At the DFT (LDA) level, the point defect Vac$_{O}^{0}$ (site 1 of 4) in YNbO$_4$ (space group P2$_1$) (24-atom supercell, elemental reference states) (remark: doubtful: it includes the strain energy of another functional's geometry) shows a defect formation energy of 5.81 eV.
According to DFT (PBEsol), the point defect Vac$_{Se}^{0}$ (site 2 of 3) in Mg$_2$SSe (space group Cm) (36-atom supercell, elemental reference states) has a defect formation energy of 3.76 eV.